Ti diffusing along the (112̄4)[11̄00] STGB of hcp Ru by GGA-PBEsol (remark: the same calculation in r2SCAN missed its lab check) => segregation energy from its most stable site in bulk Ru (negative if bound) -0.43 eV